{"compound": "dissociation of adsorbed Si2H6 into 2 adsorbed SiH3 on Si-terminated IrSi(011) (lattice parameters b < a < c)", "method": "RPBE//rev-vdW-DF2", "remark": "it probably has a faster way to split; only an estimate, as no saddle converged; further bonds break past the saddle; the reactant is unbound in this method, so this means little", "forward barrier E_a,fwd, referenced to the adsorbed reactant [eV]": 0.74}
{"compound": "t-phase Hf0.5Zr0.5O2 (P42/nmc) with 12.5% La (cation-site basis) and 3.12% compensating O vacancies (O-site basis)", "system": "clamped to the polar phase's (001) plane at +2% biaxial strain, in its own lowest orientation, one quasi-random Hf14Zr14La4O62 cell", "method": "r2SCAN+rVV10", "remark": "the tetragonal cell is distorted, and is tetragonal only on average", "Z*(La), mean [e]": 4.20, "Z*(Hf), mean [e]": 5.22, "Z*(Zr), mean [e]": 5.30, "Z*(O), mean [e]": -2.65}
{"compound": "gaseous Zn2(C7H12NS2)4 (C7H12NS2 has SMILES CC1CCN(C(=S)[S-])CC1)", "system": "from the crystal with space group P-1, 1 formula unit per primitive cell", "method": "rev-vdW-DF2", "dipole moment magnitude [D]": 0.00, "mean bond length ⟨d(Zn–S)⟩ [Å]": 2.374}
{"compound": "rutile-type TiO2", "system": "(100) film at 0% biaxial strain, space group P42/mnm, the ideal rutile cell's axes", "method": "r2SCAN+rVV10", "remark": "this method missed its lab check; r2SCAN+rVV10 missed a lab check of how strain shifts anatase's soft mode; undoped rutile TiO2 comes out much too soft", "soft-mode frequency ω_s in the a direction [cm⁻¹]": 111, "soft-mode frequency along the b axis [cm⁻¹]": 111, "soft-mode frequency along the c axis [cm⁻¹]": 106, "soft-mode fraction of the ionic dielectric tensor component ε_ion,aa": 0.99, "soft-mode fraction of the ionic dielectric constant along b": 0.99, "proportion of the ionic dielectric response along c arising from the soft phonon": 1}
{"compound": "gaseous WS2", "system": "name: tungsten disulfide", "method": "r2SCAN-D4//ωB97X-D3(BJ)", "remark": "not checked against measurements", "E(neutral) − E(anion) at the anion's equilibrium geometry [eV]": 2.90}
{"compound": "MoOCl4(ads) → MoCl4(ads) + O(ads) on MoSi2(112) (tetragonal, Si termination, Mo precoverage 19.4 nm⁻²)", "system": "1.24 nm² cell", "method": "harmonic transition-state theory on rev-vdW-DF2", "remark": "this method missed its lab check on clean surfaces' barriers; the surface itself rearranges; the layer rearranges into a lower form than its reference; an adsorbed state may be short-lived; it may split as it lands; the barrier may be far too high, as the path may not begin at the reactant's lowest pose; only an estimate, as no saddle converged; may be too fast, as any rise to the separated fragments isn't counted", "log10 of the forward rate constant in s⁻¹ at 200 °C": 8.8, "log10 of the forward rate constant in s⁻¹ at 300 °C": 9.5, "log10 of the forward rate constant in s⁻¹ at 400 °C": 10.0}
{"compound": "bare Cu(111)", "system": "reaction HfCp(NMe2)3 → C11H22HfN3* + H* (by C-H scission; HfCp(NMe2)3 = (cyclopentadienyl)tris(dimethylamido)hafnium) at a full inhibitor layer of hexanethiol (bound by HexSH → C6H13S* + ½ H2; 6.1 per nm²), 1.48 nm² cell, gas at 10 Pa", "method": "transition-state theory on rev-vdW-DF2//r2SCAN+rVV10", "remark": "not checked against measurements; a surface atom is drawn up, over an unknown barrier; from a constrained structure, not a true saddle; its electronic state is in doubt; the final products' energy is unknown; with estimated vibrations", "log10(net TOF / s⁻¹) at 150 °C, without competing reactions": -53.1, "log10(net TOF / s⁻¹) at 250 °C, without competing reactions": -43.5, "log10(net TOF / s⁻¹) at 350 °C, without competing reactions": -36.9}
{"compound": "(0001)-oriented β-Si3N4 with 6.0 NH2 and 6.0 NH surface species per nm²", "system": "band of the N-H stretch of weakly hydrogen-bonded NH2 bonded to Hf and Si (the higher in wavenumber of 2 such; one mode per cell) at the reacting site after the step N-HfCl3* + NH3 → N-HfCl2(NH2)* + HCl (earlier: HfCl4 binds at N-H and loses Cl as HCl), 1.5 nm² cell", "method": "r2SCAN+rVV10", "remark": "the product may have lower forms", "mean length of the bonds involved in the stretch [Å]": 1.015, "Cartesian interatomic force constant along the bond [eV/Å²]": 40.1, "H···N hydrogen-bond length [Å]": 2.26}
{"compound": "P impurity at the Σ5 (210)[001] symmetric tilt grain boundary in face-centered cubic Rh", "system": "substituting for Rh 1.1 Å from the boundary plane, one solute atom per 0.81 nm²", "method": "r²SCAN", "remark": "this method missed its lab check", "dopant or impurity segregation energy, bulk Rh substitutional site as zero (negative if trapped) [eV]": -1.77}
{"compound": "gaseous SiCpF3⁻", "system": "doublet, anion of: (cyclopentadienyl)trifluorosilane", "method": "ωB97X-D3(BJ)", "remark": "the ion is at best metastable", "zero-point vibrational energy [eV]": 2.464}
{"compound": "gallium nitride", "system": "gallium-on-nitrogen antisite defect, net spin 1 μB at charge -1 and 0 μB at charge -2", "method": "r2SCAN + one-dimensional multiphonon theory with HSE06 coupling", "remark": "the carrier changes its orbital on the way; one charge would lose its carrier to a band; other routes probably dominate; such values missed their lab check badly, and real capture can be far faster", "σ_n(T = 300 K) for direct multiphonon capture of an electron at a defect of charge -1 [cm²]": 3.3e-23}
{"compound": "a-InGaO (In:Ga = 1:2)", "system": "O atom (bonded to 3 Ga; 3.00 Å from the defect) at an O vacancy holding one H (charge +1; as H on metal; the missing O was bonded to 1 In and 2 Ga; nearest metals Ga at 1.9 Å, Ga at 2.0 Å, In at 2.3 Å, In at 3.3 Å and Ga at 3.5 Å)", "method": "r²SCAN", "remark": "such values missed their lab check; a learned potential made the glass", "oxygen-17 quadrupolar coupling C_Q [MHz]": 6.56, "electric field gradient asymmetry parameter": 0.19}
{"compound": "Pd5TlP", "space_group": "P4/mmm", "system": "r2SCAN structure", "method": "r2SCAN with spin–orbit coupling", "Sharvin conductance per unit area through the (001) plane [×10¹⁵ S/m²]": 0.283, "Sharvin conductance per unit area through the (100) plane [×10¹⁵ S/m²]": 0.192, "Sharvin conductance per unit area through the (110) plane [×10¹⁵ S/m²]": 0.207, "Sharvin conductance per unit area through the (101) plane [×10¹⁵ S/m²]": 0.220, "Sharvin conductance per unit area through the (111) plane [×10¹⁵ S/m²]": 0.218}
{"compound": "In1 La1 Rh1", "space_group": "P-62m", "system": "r2SCAN structure", "method": "LAK", "Fermi velocity averaged over the Fermi surface [×10⁵ m/s]": 3.77}
{"compound": "vapor-phase oxidative addition (OA) step Ru(CH2CHCHCH2)(CO)2 + SiH4 → RuH(CH2CHCHCH2)(SiH3)(CO)2", "method": "ωB97X-D3(BJ)", "entropy change at 298 K and 1 bar from the separated reactants to the singlet activated complex of step 2 of 2 [J/(mol K)]": -159.5, "ΔE_ZPE (separated reactants → transition state of singlet step 2 of 2) [kJ mol⁻¹]": 9.6}
{"compound": "single Bi atom on free-standing ML 1H-MoS2 with one empty S column", "system": "where it lands, in a periodic sheet of 79 atoms", "method": "r2SCAN+rVV10", "top filled electronic level, measured from the vacuum level on the side where the atom sits [eV]": -5.66, "energy of the lowest unoccupied state referenced to the atom-side vacuum level [eV]": -5.29}